DFT results

compound & space group & case & theory & remark & result \\
\hline
SrNi2SiGe & Fmm2 & - & DFT-HSE06 & - & theoretical band-gap energy 0.00 eV \\
cubic K$_2$PRb & Fm-3m & - & BEEF-vdW & - & bulk modulus 14 GPa \\
cubic Mg$_{6}$SnPbNF & F$\bar{4}$3m, No. 216 & - & revTPSS & - & volume per atom 17.7 Å^3/atom \\
rhombohedral SrPbF$_{6}$ & R$\bar{3}$, No. 148 & sheared by +2.25% between the [1$\bar{1}$00] and [11$\bar{2}$0] axes & DFT-r2SCAN & - & energy difference ΔE with respect to the unstrained lattice 0.773 meV atom⁻¹; shear component of the stress tensor 0.231 GPa \\
trigonal Ti$_{3}$PtZn$_{2}$ & P$\bar{3}$m1, No. 164 & - & DFT-HSE06 & - & electronic density of states near the Fermi level (within about 0.2 eV) 0.816 states/eV per atom \\
orthorhombic YSc$_{2}$In$_{2}$N$_{5}$ & Imm2, No. 44 & - & mBEEF & doubtful: it includes the strain energy of another functional's geometry & heat of formation -1.11 eV per atom \\
ZnSnO2 & I4mm & - & DFT-r2SCAN & - & volume per atom 15.9 Å^3/atom \\
PbZn4SeTe4 & I4/mmm & - & DFT-r2SCAN & - & electronic density of states near the Fermi level (within about 0.2 eV) 0.362 states/eV per atom \\
TaNb3S8 & C2/m & - & rVV10 & without LO-TO splitting & ω$_{max}$(Γ) 371 cm-1 \\
orthorhombic PdTe$_{2}$ & Pnnm, No. 58 & using the NiTe$_{2}$ cell parameters & DFT-r2SCAN & without LO-TO splitting & ω$_{max}$(Γ) 191 cm-1 \\
tetragonal Pt$_{2}$CdZn & P4/mmm, No. 123 & - & DFT-r2SCAN & - & basal-plane ρλ 12.62 10⁻¹⁶ Ω m²; ρ$_{0}$ × λ (∥ c) 9.455 10⁻¹⁶ Ω m² \\
Rb2LiSbCl6 & Fm-3m & - & MACE-MPA-0 (machine-learned potential) & - & volume per atom 29.1 Å^3/atom \\